BaAu2Ga (space group R-3m)
functional: DFT (r2SCAN)
volume: 25.7 Å³/atom

WNb₂Al₉ (space group No. 69)
functional: WC
energy of formation: -0.32 eV/atom